Calculated properties

The point defect H(i) in zinc blende AlAs (space group #216) (at the lowest point of the migration energy curve) was studied in r2SCAN (remark: not checked against measurements), where its lowest principal value of the elastic dipole (positive if it expands the crystal) (charge -1, Fermi level at the valence band top) equals -2.2 eV, its middle principal value of the elastic dipole (positive if it expands the crystal) (charge -1, Fermi level at the valence band top) equals 1.0 eV and its highest principal value of the elastic dipole (positive if it expands the crystal) (charge -1, Fermi level at the valence band top) equals 2.0 eV.
the reactant complex of the gas-phase reaction CoCp(CO)2 + Si(OH)4 → Co(OSi(OH)3)(CO)2 + CpH (singlet; second reactant: a molecular model of a silanol, in a model with no Si-H; surface modeled: silica) was studied in ωB97X-D3(BJ), where its Co-C distance (bond that the reaction breaks) equals 2.05 Å, its Co-C Mayer bond order (bond that the reaction breaks) equals 2.18, its H-O distance (bond that the reaction breaks) equals 0.97 Å, its H-O Mayer bond order (bond that the reaction breaks) equals 0.89, its Co-O distance (bond that the reaction forms) equals 3.36 Å and its Co-O Mayer bond order (bond that the reaction forms) equals 0.02.
Si–O bond cleavage in the silicon oxynitride cluster model Si(OSiH3)2(NH2)-OSiH3 by HF in aqueous solution (3 additional explicit H₂O, etchant at 1 mol L⁻¹, associative reaction path) was studied in PBE0-D3(BJ)/SMD//B3LYP-D4 (remark: this method missed its lab check), where its Gibbs energy of the third intermediate relative to the separated reactants (adduct, 25 °C) equals 14.7 kJ/mol, its Gibbs energy of the fourth intermediate relative to the separated reactants (adduct, 25 °C) equals 15.2 kJ/mol and its Gibbs energy of the product complex relative to the separated reactants (25 °C) equals -21.1 kJ/mol.
The (5 4 -1) face of Mo (space group #229) (miscut from (110), without reconstruction) was studied in r²SCAN+rVV10 on rescaled PBEsol geometries (remark: not checked against measurements), where its work function equals 4.49 eV.
the unimolecular decomposition SnOBr⁻ → Br + SnO⁻ in vacuum was studied in ωB97M-V//ωB97X-D3(BJ) (remark: not checked against measurements), where its dissociation energy at 0 K equals 3.97 eV.
An O atom (bonded to 1 Ga and 2 Zn at 1.82 to 1.95 Å) in amorphous In-Ga-Zn oxide (In:Ga:Zn = 5:1:3) (defect-free, quenched sample 1) was studied in r²SCAN with semicore states (remark: such values missed their lab check; a learned potential made the glass), where its quadrupole coupling C_Q of ¹⁷O equals 4.48 MHz.
Within RPBE + Boltzmann transport with electron-phonon scattering, YCoC2 (space group #38) (c > b > a) (remark: the same calculation in r2SCAN missed its lab check on Hall coefficients for a constant mean free path; the functionals disagree on the Hall coefficient's sign) is found to have an ordinary weak-field Hall coefficient at 295 K (negative if electron-like) (field along a) of 5.67 ×10⁻¹⁰ m³/C, an ordinary weak-field Hall coefficient at 295 K (negative if electron-like) (field along b) of 2.05 ×10⁻¹⁰ m³/C, an ordinary weak-field Hall coefficient at 295 K (negative if electron-like) (field along c) of -7.54 ×10⁻¹⁰ m³/C and an ordinary weak-field Hall coefficient at 295 K (negative if electron-like) (averaged over directions) of 0.058 ×10⁻¹⁰ m³/C.
A Si atom (bonded to 4 O at 1.61 to 1.64 Å; 6.1 Å into the amorphous SiO2 from the interface at the N face (000-1) of GaN) (the lower in binding energy of 2 such) in a stack of SiO2/GaN stack with interfaces on the polar GaN faces was studied in r²SCAN ΔSCF on HSE06 geometries (remark: atoms' shifts narrowly missed their lab check; one small model of the interface; the frozen core made Si's shifts 12% too large in test molecules), where its core-level Si 2p binding-energy shift (relative to the mean line inside the amorphous SiO2) equals 0.03 eV.
Within CCSD(T)//ωB97X-D3(BJ), gaseous AuS (name: gold monosulfide) (remark: not checked against measurements) is found to have a vertical ionization energy of 8.97 eV, an adiabatic ionization energy of 8.96 eV, a vertical electron affinity of 2.45 eV, an adiabatic electron affinity of 2.45 eV and an anion vertical detachment energy of 2.46 eV.
the formation of NH2* and H* from NH3* on the Ru(0001) slab with Cp preadsorbed at a surface density of 1.3 nm⁻² (supercell area of 1.59 nm²) was studied in rev-vdW-DF2 (remark: this method missed its lab check on clean surfaces' barriers), where its activation barrier from the adsorbed reactant equals 1.17 eV and its reverse activation barrier from the separately adsorbed products equals 1.45 eV.
A Zn atom (with a share of the trapped electrons; neighbours O at 2.03, 2.10 and 2.18 Å; nearest metal Ga at 2.50 Å; 4.5 Å from the defect) at interstitial H (charge -1; as a hydroxyl; nearest metals Zn at 2.5 Å, In at 2.7 Å, In at 2.8 Å, Ga at 2.9 Å and Zn at 2.9 Å) in non-crystalline In–Ga–Zn oxide with [In]:[Ga]:[Zn] = 2:2:1 was studied in r2SCAN (remark: such values missed their lab check; a learned potential made the glass; it may ionize in a larger cell; metals trap two of the electrons, and in HSE06 such forms are almost never as stable as charge +1; includes a lasting rearrangement of the glass), where its quadrupole coupling C_Q of ⁶⁷Zn equals 16.3 MHz and its field-gradient asymmetry η equals 0.51.
A C atom (bonded to 3 H and C) of intact adsorbed BuNH2 on amorphous Si3N4 surface with 4.3 NH2 and 4.3 NH groups per nm² (adsorbate coverage of 0.86 per nm²) was studied in r²SCAN on r²SCAN+rVV10 geometries (remark: one small patch, and a learned potential made the glass; the surface is metastable, as it has a lower form; a bond of the surface opens), where its Bader charge of C (ground state) equals 0.12 e, its Bader charge of C (with the core hole, counting its charge) equals -1.09 e and its adsorbate's gain of Bader electrons with the core hole (which overstates the charge transfer) equals 0.07.
Within harmonic transition-state theory on r²SCAN+rVV10//rev-vdW-DF2, CoSi(100), Co/Si-terminated: cyclo[CH(SiI2)CHCHCHCH]* → cyclo[CH(SiI)CHCHCHCH]* + I* (remark: the same calculation in rev-vdW-DF2 missed its lab check on barriers; a bond is so stretched that an adsorbate may be little more than its pieces; the slab's lower magnetic state isn't used) is found to have a log10 of the forward rate constant in s⁻¹ (200 °C) of 7.5, a log10 of the forward rate constant in s⁻¹ (300 °C) of 8.3 and a log10 of the forward rate constant in s⁻¹ (400 °C) of 8.9.
Within LAK on r²SCAN geometries, a Zn atom (bonded to 6 O; to 4 O without the defect; 3.94 Å from the defect) at an O vacancy (charge 0; the missing O was bonded to 1 In and 2 Ga; nearest metals Ga at 1.5 Å, Ga at 1.6 Å, In at 2.7 Å, Zn at 3.3 Å and In at 3.5 Å) in non-crystalline In–Ga–Zn oxide with [In]:[Ga]:[Zn] = 1:3:2 (remark: such values missed their lab check; a learned potential made the glass) is found to have a quadrupole coupling C_Q of ⁶⁷Zn of -21.0 MHz.
Within r²SCAN+rVV10, one H2 molecule in amorphous Si40C44H60 (SiC:H, [H] = 42 at.%) (one supercell's bottleneck, ring window of 12 Si + 12 C atoms, centered 1.54 Å from the nearest atom of the guest-free host, minimum contact distance d(H–H) = 1.50 Å) (remark: the glass is a bond-switching model) is found to have a length of the hop over the barrier of 4.4 Å, a largest net move of an atom of the glass in the hop over the barrier of 0.3 Å, a barrier of that single hop from its shallower side (at coarser settings) of 0.64 eV and a barrier of that single hop from its deeper side (at coarser settings) of 0.87 eV.
The reaction O-[C6H11]* + Ru(EtCp)2 → O-Ru(EtCp)* + [C6H11]EtCp (Ru(EtCp)2 = bis(ethylcyclopentadienyl)ruthenium) at a full inhibitor layer of 3-hexyne (bound by hexyne + H* → C6H11*; 2.7 per nm²) on a-TiO2 with a surface OH coverage of 4.1 per nm² (surface cell area 1.46 nm²) was studied in rev-vdW-DF2//r²SCAN+rVV10 (remark: not checked against measurements; one patch of a glass that a learned potential made), where its reaction energy (from the separated reactants to the adsorbed products) equals 0.91 eV.
An F atom (bonded to C; F-C 1.35 Å; one of 2 alike) of intact adsorbed hexafluorobutadiene on pristine C54 TiSi2(001) (adsorbate coverage of 0.64 per nm²) was studied in r²SCAN ΔSCF on r²SCAN+rVV10 geometries (remark: its lab check passed, but had no case like this; the thin slab distorts; the surface is metastable, as it has a lower form; at best metastable, as a reacted form is lower), where its core-level F 1s binding energy (from the Fermi level, calibrated to one measured line) equals 687.22 eV.
Within ωB97M-V//r²SCAN+rVV10 with a CCSD(T) cluster correction, the etch step (*Si)3SiF + HF(g) → (*Si)2SiF2 + *SiH (HF breaking the Si-Si back bond) on Si(111) capped by a monolayer of H, one on each topmost Si (1.15 nm² supercell) (remark: r2SCAN+rVV10 missed its lab check on barriers) is found to have an activation barrier (from the adsorbed state) of 2.16 eV, a transition-state energy (relative to the separated reactants) of 1.90 eV and a reverse barrier of 2.45 eV.
Within HSE06 on r²SCAN geometries, an O atom (bonded to 2 In and 1 Ga; 2.33 Å from the defect) at an O vacancy holding two H (charge +2; as one H on metal and a hydroxyl; the missing O was bonded to 3 In and 1 Zn; nearest metals In at 1.8 Å, Zn at 2.0 Å, In at 2.4 Å, In at 2.6 Å and Ga at 3.5 Å) in a-InGaZnO4 (remark: such values missed their lab check; a learned potential made the glass; includes a lasting rearrangement of the glass) is found to have a quadrupole coupling C_Q of ¹⁷O of 6.75 MHz.
Within r²SCAN-D4//ωB97X-D3(BJ), dissociative ionization of gas-phase FeH2 by electron impact to give FeH⁺ + H + 2e⁻ (remark: not checked against measurements) is found to have a thermochemical threshold energy at 0 K of 10.33 eV.
Within HSE06, V(Zn)-Mg(Zn) in wurtzite ZnO (space group #186) (charge -1, spin 1/2, about Cs symmetry, nucleus: O with 4 Zn at 1.96 to 1.99 Å, 3.01 Å from the atom with the most spin, mean of 2 alike) is found to have a principal ¹⁷O hyperfine value (smallest in size) of 1.42 MHz, a principal ¹⁷O hyperfine value (middle in size) of 1.49 MHz, a principal ¹⁷O hyperfine value (largest in size) of -15.6 MHz and a core-polarization part of the isotropic ¹⁷O hyperfine coupling of 4.74 MHz.
Within PBEsol, a step running parallel to [011] on Al-terminated (100) terraces of RuAl (space group #221) (unreconstructed, one layer high, from the vicinal (3 -1 1) surface with terraces 6.3 Å wide, third lowest-energy edge termination in PBEsol at midway chemical potentials, whose least coordinated atom is Al with 7 neighbours, with 1 fewer Al atom per period than the crystal and its terraces would have) (remark: the same calculation in r2SCAN+rVV10 missed its lab check) is found to have a step formation energy per period (chemical potentials midway between the pure elements' limits) of 2390 meV, a step formation energy per length (chemical potentials midway between the pure elements' limits) of 567.6 meV/Å, a step formation energy per period (Ru-rich, at pure Ru's chemical potential) of 1776 meV and a step formation energy per period (Al-rich, at pure Al's chemical potential) of 3004 meV.
Within r²SCAN on r²SCAN+rVV10 geometries, a C atom (bonded to 3 H and C; one of 2 alike) of gaseous bis(1-dimethylamino-2-propoxo)nickel (Ni(dmap)2) (one molecule in free space) is found to have a Bader charge of C (ground state) of -0.01 e and a Bader charge of C (with the core hole, counting its charge) of -1.09 e.
Within harmonic transition-state theory on optB88-vdW//rev-vdW-DF2, the reaction OH* → H* + O* on Si-terminated ZrSi2(021) (axes c < a < b) (remark: the same calculation in rev-vdW-DF2 missed its lab check on barriers) is found to have a log10 of the forward rate constant in s⁻¹ (200 °C) of 3.6, a log10 of the forward rate constant in s⁻¹ (300 °C) of 5.2, a log10 of the forward rate constant in s⁻¹ (400 °C) of 6.4 and a log10 of the backward rate constant in s⁻¹ (300 °C, per site at unit coverages) of -1.4.